First-principles data

HSE06-D3(BJ)//r²SCAN+rVV10 with a ωB97M-V cluster correction gives the etch step (*Ge)3GeCl + H2O(g) + H2O(g) → (*Ge)3Ge(OH) + HCl(g) + H2O(g) (H2O replacing Cl, with a second H2O as the proton's relay) on Ge(111), with one Cl on each top Ge atom (1.25 nm² cell) (remark: not checked against measurements) a ΔE_ads of the co-adsorbed reactant pair (negative if favorable) of -0.42 eV, a ΔE_rxn with reactants and products at infinite separation of 0.56 eV, a relative energy of the adsorbed product state (separated reactants = 0) of -0.03 eV and a ΔE for desorbing both volatile reaction products of 0.59 eV. HSE06-D3(BJ)//r²SCAN+rVV10 predicts that the etch step (*O)3Si(CH3) + HF(g) + NH3(g) → (*O)2SiF(CH3) + *OH + NH3(g) (HF breaking the Si-O back bond, with NH3 as the proton's relay) on non-crystalline SiO₂ carrying 4.1 Si-CH₃ moieties per nm² (reacting Si initially has nearest neighbors O at 1.62, 1.64 and 1.67 Å and C at 1.85 Å and loses its bond to the one at 1.62 Å, 1.45 nm² cell) (remark: not checked against measurements; one patch of a glass that a learned potential made; one site of one small amorphous model) has a ΔE_ads of the co-adsorbed reactant pair (negative if favorable) of -1.07 eV and a net energy change from separated reactants to separated products at the best site located of -2.07 eV. RPBE//r²SCAN+rVV10 predicts that the etch step (*Ge)(*GeH)(*Si)SiF + HF(g) + H2O(g) → (*GeH)(*Si)SiF2 + *GeH + H2O(g) (HF breaking the Si-Ge back bond, with H2O as the proton's relay) on Si0.5Ge0.5(100)-(2×1), with one H on each dimer atom (at the Si that starts bonded to F at 1.61, Si at 2.36, Ge at 2.39 and Ge at 2.46 Å, whose 2.39 Å bond breaks, 1.22 nm² cell) (remark: not checked against measurements; one random arrangement of the alloy) has a ΔE_ads of the co-adsorbed reactant pair (negative if favorable) of -0.26 eV, a ΔE_rxn with reactants and products at infinite separation of -0.17 eV, a relative energy of the adsorbed product state (separated reactants = 0) of -0.10 eV and a desorption energy E_des of the volatile product of -0.07 eV. RPBE//r²SCAN+rVV10 gives the etch step *Hf + *OH + HF(g) + NH3(g) → *Hf-F + H2O(g) + NH3(g) (HF turning OH into H2O, with NH3 as the proton's relay) on hydroxylated m-HfO₂(1̄11) with 2.3 terminal and 2.3 bridging OH plus 2.3 H₂O per nm² (1.31 nm^2 surface supercell) (remark: not checked against measurements) a pre-reaction coadsorption energy of both molecules, negative when bound of -1.05 eV, a ΔE (separated reactants → separated products) of -0.44 eV and a minimum ΔE_rxn over the sites sampled (separated reactants → separated products) of -0.57 eV. HSE06-D3(BJ)//r²SCAN+rVV10 predicts that the etch step (*N)3Si(NH2) + HF(g) + H2O(g) → (*N)3SiF + H2O(g) + NH3(g) (HF replacing NH2, with H2O as the proton's relay) on amorphous Si₃N₄ with NH₂ and NH surface densities of 4.3 and 4.3 nm⁻² (at the silicon atom originally bound to nitrogen at 1.73, 1.73, 1.79 and 1.79 Å, with the 1.73 Å bond being cleaved, 1.16 nm² slab model) (remark: not checked against measurements; one patch of a glass that a learned potential made; one site of one small amorphous model; the surface is metastable, as it has a lower form) has a ΔE_ads of the co-adsorbed reactant pair (negative if favorable) of -1.69 eV. ωB97M-V//r²SCAN+rVV10 predicts that the etch step (*Si)SiF3 + HF(g) + HF(g) → *SiH + HF(g) + SiF4(g) (HF breaking the last Si-Si back bond, with a second HF as the proton's relay; once the site has reacted with 2 HF) on silicon (100)-(2×1) with a single hydrogen on each dimer atom (1.18 nm^2 surface supercell) (remark: not checked against measurements) has a pre-reaction coadsorption energy of both molecules, negative when bound of -0.66 eV, a ΔE (separated reactants → separated products) of -1.46 eV, a reaction energy with products still adsorbed, relative to the separated reactants of -1.95 eV and an energy change on desorption of both gaseous products of 0.49 eV. RPBE//r²SCAN+rVV10 gives the etch step *TiF2 + *O + HF(g) + HF(g) → *TiF2-F + *O-H + HF(g) (HF splitting its H-F bond over TiF2 and O, with a second HF as the proton's relay) on fluorinated anatase TiO2(101), with 5.2 terminal F and 5.2 bridging F per nm² (supercell cross-section 1.16 nm²) (remark: not checked against measurements) a ΔE_ads of the co-adsorbed reactant pair (negative if favorable) of -0.10 eV, a ΔE_rxn with reactants and products at infinite separation of 1.00 eV, a relative energy of the adsorbed product state (separated reactants = 0) of 1.07 eV and a desorption energy E_des of the volatile product of -0.07 eV. rev-vdW-DF2//r²SCAN+rVV10 gives the etch step *Sr + *OH + HF(g) + H2O(g) → *Sr-F + H2O(g) + H2O(g) (HF turning OH into H2O, with H2O as the proton's relay, with its F going to Sr) on hydroxylated tetragonal SrTiO3(001), SrO-ended, with 3.3 OH that bridge two Sr and 3.3 lattice OH per nm² (1.21 nm^2 surface supercell) (remark: not checked against measurements; the surface is metastable, as it has a lower form) a pre-reaction coadsorption energy of both molecules, negative when bound of -1.49 eV, a ΔE (separated reactants → separated products) of -0.75 eV, a reaction energy with products still adsorbed, relative to the separated reactants of -2.23 eV and an energy change on desorption of both gaseous products of 1.48 eV.